compound, case, functional, remark, ΔE‡_elec(gas) contribution to ΔG‡ (25 °C) [kJ/mol], implicit solvation contribution to the free energy barrier at 25 °C [kJ/mol], contribution of the zero-point energy change to the free energy of activation at 25 °C [kJ/mol], finite-temperature enthalpy correction to the Gibbs free energy barrier (without ZPVE) at 25 °C [kJ/mol], "entropic component of the activation free energy (−TΔS, 25 °C) [kJ/mol]"
the aqueous cleavage of the Si-N bond of Si(NH2)3-N(CH3)2 (a cluster model of SiCN) by acid hydrolysis with H3O⁺, "3 further explicit waters, etchant at 1 mol/L, associative path", ωB97M-V/SMD//B3LYP-D4, "this method missed its lab check; probably overstates the barrier, as another protonated group would leave first; ωB97M-V's Si-N barriers are far below those from measured etch rates", 62.0, -10.0, -10.4, 1.9, -6.3
H2SO4-induced splitting of WO2(OH)-OWO2OH (WO3 model cluster) at its W–O bond under aqueous conditions, "pathway with the new ligand coordinating to the metal first, 3 additional explicit waters, preformed etchant complex at 1 mol/L", ωB97M-V/SMD//B3LYP-D4, "this method missed its lab check; a lower path may exist; the metal has fewer neighbors than in many solids, so may react far more easily than its film; the metal may hold too few waters; ωB97M-V's barriers on metals are below measured ones; forms with a further bridge, which can be much lower, were left out", 78.1, -8.1, -14.7, 2.6, -7.9
"Si(NH2)3-NHSi(OH)3 + HF reaction in water (Si–N bond breaking, silicon nitride cluster model)", "plus 3 explicit H2O, etchant conc. 1 M, proceeding associatively", ωB97M-V/SMD//B3LYP-D4, "this method missed its lab check; probably overstates the barrier, as another protonated group would leave first; ωB97M-V's Si-N barriers are far below those from measured etch rates", 40.9, 8.1, -10.2, -2.9, 5.5
hydrolytic Si–N scission by liquid H2O in a Si(OH)3-NH2 cluster representing silicon nitride, "pure water, 6 explicit water molecules added, via the associative pathway", ωB97M-V/SMD//B3LYP-D4, this method missed its lab check; ωB97M-V's Si-N barriers are far below those from measured etch rates, -24.0, 5.7, 15.1, -6.4, 59.3
"rupture of the Si–O bond of Si(OH)3-OSiH3 (a molecular model of SiO2) on water attack assisted by 1,2-diaminoethane in aqueous medium", "plus 3 explicit H2O, etchant conc. 1 M, proceeding associatively", ωB97M-V/SMD//B3LYP-D4, this method missed its lab check, -17.2, -18.0, 21.6, -6.0, 68.4
oxidation of the Si–Si bond in the silicon cluster model SiH2(OH)-SiH2SiH3 by HO2⁻ in aqueous solution, "3 additional explicit water molecules, 1 M etchant, stepwise oxidation", ωB97M-V/SMD//B3LYP-D4, this method missed its lab check, 27.2, -1.5, -2.1, -1.0, 1.1
"aqueous oxidation of the Si-H bond of Si-H at a corner of a ten-atom cage cut from silicon and capped with H, as on a (111) face (a cluster model of silicon) by H2O2", "3 additional explicit water molecules, 1 M etchant, stepwise oxidation", ωB97M-V/SMD//B3LYP-D4, this method missed its lab check, 64.7, 32.9, -4.8, 1.7, 51.0
hydrolytic Si–N scission mediated by aqueous H3PO4 in a Si(NH2)3-NH2 cluster representing silicon nitride, "plus 3 explicit H2O, etchant conc. 1 M, proceeding associatively", ωB97M-V/SMD//B3LYP-D4, this method missed its lab check; ωB97M-V's Si-N barriers are far below those from measured etch rates, 157.2, -130.3, 3.6, -4.1, 12.1